CdBe2SeS2 [Cc, No. 9] by GGA-PBEsol → enthalpy of mixing ΔH_mix from the Cc end members CdBe2S3 and CdBe2Se3 15.61 meV/atom